Simulation summary

formula; space group; method; result
BaSrMgAsP; Cmc2₁, #36; r2SCAN+rVV10; "elastic modulus c44 21.2 GPa; elastic modulus c55 34.8 GPa; elastic modulus c66 27.9 GPa"
NaTlReCl₆; P3̄1c, #163; r2SCAN+rVV10; "mean Bader effective charge QB of Na 0.88 e; mean Bader effective charge QB of Tl 0.80 e; mean Bader effective charge QB of Re 1.84 e; mean Bader effective charge QB of Cl -0.59 e"
TiRhPtAu; I4̄m2, #119; DFT-r2SCAN; bandgap calculated with spin–orbit coupling (SOC) 0.00 eV
Y₃CBi; Cmcm, #63; DFT-r2SCAN; "elastic modulus c44 54.0 GPa; elastic modulus c55 57.0 GPa; elastic modulus c66 52.3 GPa"
Ca₂BiMnO₆; C2/m, #12; r2SCAN+U; magnitude of the Mn spin magnetic moment with spin-orbit coupling 3.28 Bohr magnetons
KNaSnBr₆; P3̄1c, #163; r2SCAN+rVV10; "magnitude of the Br quadrupole coupling constant 288 MHz; highest zero-field quadrupole resonance frequency of the Br nuclei 145 MHz"
Sc2S2IBr; Pmm2; DFT-HSE06; calculated band gap 2.69 eV
CaBi2FeO6; R3; r2SCAN+U; atomic volume 13.9 Å³ per atom
CaBiVO₅; P2₁/c, #14; DFT-r2SCAN; "energy above the hull (EAH) 28 meV atom⁻¹; cohesion energy 5.40 eV per atom; crystal density 4.89 g/cm3; spin-orbit-corrected formation energy per atom -2.438 eV per atom"
CsTlSiSe3; P-1; r2SCAN+rVV10; "electron DOS effective mass 1.5 m_0; effective conduction band density of states (300 K) 4.6e+19 cm⁻³; splitting between the lowest and second-lowest conduction bands 0.88 eV; hole effective mass 1.6 m_0; density of states effective mass of holes 1.6 m_0; hole effective density of states (Nv) at room temperature 5.1e+19 cm⁻³"
Ca₂Ni₃Zn; P6₃/mmc, #194; DFT-r2SCAN; "EFG Vzz (Ca) -0.23 ×10²¹ V/m²; asymmetry parameter η of the Ca EFG tensor 0.00; magnitude of the Ca quadrupole coupling constant 0.222 MHz; highest zero-field quadrupole resonance frequency of the Ca nuclei 0.048 MHz; EFG Vzz (Ni) -3.23 ×10²¹ V/m²; asymmetry parameter η of the Ni EFG tensor 0.10"
TiNiIrZn; F4̄3m, #216; DFT-r2SCAN; atomic volume 13.4 Å³ per atom